{"formula": "ScBSO2", "sg": "Cc", "xc": "PBE", "mean shortest distance from O to any other atom [Å]": 1.377, "mean shortest distance from S to any other atom [Å]": 1.837}
{"formula": "monoclinic Li4C2SO5", "sg": "C2", "xc": "PBEsol", "mean shortest distance from O to any other atom [Å]": 1.290, "mean shortest distance from S to any other atom [Å]": 1.752}